Crystal, Space group, System, Theory, Remark, Result
indium monophosphide, -, "Li_In, net charge -2 e", r2SCAN meta-GGA, "such values missed their lab check, which had only other elements; one k-point can split like atoms by about 0.3 eV", initial-state P 2p binding-energy shift from the perfect crystal (mean over 4 atoms 2.4 Å from the defect's centre) -1.08 eV; initial-state In 3d binding-energy shift from the perfect crystal (mean over 11 atoms 4.1 Å from the defect's centre) -0.57 eV
zinc-blende GaP, F-43m, "N on P's site next to a vacancy of P, charge -1", r2SCAN meta-GGA, "such values missed their lab check, which had only other elements; one k-point can split like atoms by about 0.3 eV", initial-state P 2p binding-energy shift from the perfect crystal (one atom 4.8 Å from the defect's centre) -0.21 eV; initial-state P 2p binding-energy shift from the perfect crystal (one atom 4.9 Å from the defect's centre) -0.19 eV; initial-state P 2p binding-energy shift from the perfect crystal (one atom 5.0 Å from the defect's centre) -0.21 eV; initial-state P 2p binding-energy shift from the perfect crystal (one atom 5.1 Å from the defect's centre) -0.37 eV; initial-state P 2p binding-energy shift from the perfect crystal (one atom 5.2 Å from the defect's centre) -0.38 eV; initial-state P 2p binding-energy shift from the perfect crystal (one atom 5.7 Å from the defect's centre) -0.22 eV